Fe₂MgMn₂O₁₆P₄ (No. 6) was studied in r2SCAN+U, where its dNN(P–O) equals 1.49 angstrom, its dNN(Mn–O) equals 1.85 angstrom, its dNN(Fe–O) equals 1.90 angstrom and its dNN(Mg–O) equals 1.95 angstrom. Within DFT (r2SCAN), Nb5VMn4 (P4/mmm) is found to have a dNN(Nb–Mn) of 2.65 angstrom and a dNN(Nb–V) of 2.73 angstrom. Within r2SCAN+rVV10, Cl₅FIn₂Zr (No. 107) is found to have a dNN(Zr–F) of 1.95 angstrom, a dNN(Zr–Cl) of 2.48 angstrom and a dNN(In–Cl) of 3.27 angstrom. Mg2Pt9In (P4/mmm) was studied in DFT (r2SCAN), where its dNN(Mg–Pt) equals 2.77 angstrom, its closest Pt–Pt contact distance equals 2.77 angstrom and its dNN(Pt–In) equals 2.80 angstrom. Within r2SCAN+rVV10, GeLa₅Se₄ (No. 87) is found to have a dNN(La–Ge) of 3.01 angstrom and a dNN(La–Se) of 3.06 angstrom. Within DFT (r2SCAN), GaMnPt₃ (No. 15) is found to have a dNN(Pt–Ga) of 2.60 angstrom and a dNN(Mn–Pt) of 2.62 angstrom. Au₂PrSi₂ (No. 139) was studied in DFT (r2SCAN), where its closest Si–Si contact distance equals 2.35 angstrom, its dNN(Au–Si) equals 2.57 angstrom and its dNN(Pr–Si) equals 3.28 angstrom. Within r2SCAN+U, F₈InNa₂V (No. 65) is found to have a dNN(V–F) of 1.88 angstrom, a dNN(In–F) of 2.01 angstrom and a dNN(Na–F) of 2.23 angstrom. Cs3NbOS3 (R3m) was studied in r2SCAN+rVV10, where its dNN(Nb–O) equals 1.78 angstrom, its dNN(Nb–S) equals 2.32 angstrom and its dNN(Cs–O) equals 2.92 angstrom. Ag₂F₉HgK₃ (No. 12) was studied in DFT (r2SCAN), where its dNN(Ag–F) equals 2.11 angstrom, its dNN(Hg–F) equals 2.22 angstrom and its dNN(K–F) equals 2.79 angstrom. Ag₂I₄Zn (No. 121) was studied in r2SCAN+rVV10, where its dNN(Zn–I) equals 2.62 angstrom and its dNN(Ag–I) equals 2.82 angstrom. Within DFT (r2SCAN), Pu5Ga3 (I4/mcm) is found to have a closest Ga–Ga contact distance of 2.71 angstrom, a closest Pu–Pu contact distance of 2.71 angstrom and a dNN(Pu–Ga) of 3.05 angstrom. As₄Co₃IrLa₂ (No. 115) was studied in DFT (r2SCAN), where its dNN(Co–As) equals 2.36 angstrom, its dNN(Ir–As) equals 2.50 angstrom and its dNN(La–As) equals 3.14 angstrom. CaHAt2 (P-1) was studied in r2SCAN+rVV10, where its closest H–H contact distance equals 0.74 angstrom, its dNN(H–At) equals 3.07 angstrom and its dNN(Ca–At) equals 3.23 angstrom. Within DFT (r2SCAN), CoNi12Rh3 (P4/mmm) is found to have a dNN(Co–Ni) of 2.45 angstrom, a closest Ni–Ni contact distance of 2.45 angstrom and a dNN(Ni–Rh) of 2.53 angstrom. Within DFT (r2SCAN), LaRhSn (C2/m) is found to have a dNN(Rh–Sn) of 2.66 angstrom and a dNN(La–Rh) of 2.73 angstrom.